Calculated properties

TaMo6 (R-3) by PBEsol+DMFT → max. long-lived d moment (PM state) 0.000 Bohr magnetons, max. instantaneous d moment 1.747 Bohr magnetons, QP mass enhancement 1.088